Compound & System & Theory & Remark & Result \\
\hline
hexagonal Ho(0001)/monoclinic HgCdO2(100) & - & r2SCAN+rVV10 with HSE06 band edges & this method failed a lab check: a barrier's change between two metals on one substrate; 4f levels left out & electron barrier height -0.03 eV; hole barrier height 1.88 eV \\
P63/mmc Cr2AlC(10-10) on Fm-3m NaBr(100) & - & r2SCAN+rVV10 with HSE06 band edges & this method failed a lab check: a barrier's change between two metals on one substrate & electron barrier height 2.20 eV; hole barrier height 3.14 eV \\
hydrogen interstitial at the NiGe(212)/Ge(001) interface & 1.55 × 10¹⁴ atoms per square centimeter & r2SCAN & the contact is strongly strained; an idealized interface; this method failed its lab check & segregation energy relative to bulk germanium -1.48 eV; interface segregation energy with respect to a bulk-like site in NiGe -0.59 eV; partition energy in NiGe relative to Ge -0.89 eV \\
NbB/In2AsP(001) interface & - & r2SCAN with HSE06 band edges & this method failed its lab check & electron barrier height 0.01 eV; hole barrier height 0.74 eV \\
crystalline Tc/HfO2, interfacial oxygen 4.5 nm⁻² & - & r2SCAN with HSE06 band edges & a learned potential made the glass; doubtful & hole barrier height 3.432 eV \\
film of t-ZrO2(001) on hexagonal MoN(10-10) & - & r2SCAN+rVV10 & this method missed its lab check & out-of-plane static permittivity of the film's bulk crystal 18.1; optical dielectric constant of the film's bulk crystal along the film normal 4.73 \\
film of cubic TaIr3(110) on 2H delafossite AgAlO2(10-10) & - & r2SCAN+rVV10 & this method failed a lab check: work of separation & interface separation energy 2.17 J m-2 \\
cubic RuSi(110) on a cubic ZnSe(110) substrate & - & r2SCAN+rVV10 with HSE06 band edges & - & ΔEv (RuSi relative to ZnSe) 1.04 eV; ΔEc (RuSi relative to ZnSe) -0.60 eV \\
Cmcm TiSi2(010) on P4/nmm Ba2OTe(001) & - & r2SCAN+rVV10 & this method failed a lab check: work of separation & interface separation energy 0.97 J m-2 \\
tetragonal InGaSb2(100) [zincblende (110)] on a chalcopyrite-type ZnSnSb2(110) substrate & - & r2SCAN+rVV10 with HSE06 band edges & not checked against measurements & ΔEv (InGaSb2 relative to ZnSnSb2) 0.02 eV; ΔEc (InGaSb2 relative to ZnSnSb2) -0.23 eV \\
crystalline Ir3Rh on amorphous Al2O3 with 4.5 O/nm² between them & - & r2SCAN & a learned potential made the glass; this method failed its lab check & effective work function 6.143 eV \\
YIr2/AlSb(110) interface & - & r2SCAN & - & interfacial energy σ 0.64 J m-2 \\
NbGe2 on 4H-SiC(0001) & - & r2SCAN & - & interfacial energy σ 1.93 J m-2 \\
NiAl(110)–TaN-terminated ε-Fe2N-type Ta2N(11−21) interface & - & r2SCAN+rVV10 & - & work of interfacial separation per unit area 3.49 J m-2; work of adhesion (limited to the metal's work of cohesion) 3.49 J m-2; equilibrium interface separation deq 2.14 angstrom \\
film of La0.9Be0.1O1.45 on 4H-SiC & - & r2SCAN with hybrid band edges & a learned potential made the glass; this method failed a lab check: barrier for electrons & ΔEc (La0.9Be0.1O1.45 relative to 4H-SiC) 0.24 eV \\
tetragonal Ga2AsP(100) [zincblende (110)] on a β-ThCl4(100) substrate & - & r2SCAN+rVV10 with HSE06 band edges & - & ΔEv (Ga2AsP relative to ThCl4) 3.01 eV; ΔEc (Ga2AsP relative to ThCl4) -0.30 eV \\